Computed values

compound	method	remark	result
glassy Co0.74Hf0.14Si0.12	r2SCAN meta-GGA	a learned potential made the glass	mass density (ρ) 9.731 g/cc; average coordination number 12.375; bond length (mean) 2.593 Å; energy of formation -0.129 eV per atom
As0.05Se0.19S0.76 glass	r2SCAN+rVV10	a learned potential made the glass	mass density (ρ) 2.573 g/cc; elastic modulus (E) 10.206 GPa; average coordination number 2.047; bond length (mean) 2.144 Å; energy of formation 0.074 eV per atom
Ta0.51Ti0.49O2.255 glass	r2SCAN+rVV10	a learned potential made the glass	mass density (ρ) 6.118 g/cc; elastic modulus (E) 103.710 GPa; avg. CN of cations 5.660; bond length (mean) 1.944 Å; energy of formation -3.137 eV per atom
Sn0.09As0.15Te0.07Se0.69 glass	r2SCAN+rVV10	a learned potential made the glass	mass density (ρ) 4.680 g/cc; elastic modulus (E) 16.338 GPa; average coordination number 2.387; bond length (mean) 2.486 Å; energy of formation -0.058 eV per atom
silicon calcium oxynitride glass (Ca/(Si+Ca) = 0.39, N/(N+O) = 0.45)	r2SCAN+rVV10	a learned potential made the glass	mass density (ρ) 2.89 g/cc
Ti0.3Sc0.25Ta0.23Al0.22O1.88 glass	r2SCAN+rVV10	a learned potential made the glass	mass density (ρ) 4.992 g/cc; elastic modulus (E) 114.039 GPa; avg. CN of cations 5.529; bond length (mean) 1.973 Å; energy of formation -3.322 eV per atom
glassy Fe0.68Si0.18B0.14	r2SCAN meta-GGA	a learned potential made the glass	mass density (ρ) 6.80 g/cc
amorphous Zn53Sn39Ga8 oxide	r2SCAN+rVV10	a learned potential made the glass	mass density (ρ) 6.12 g/cc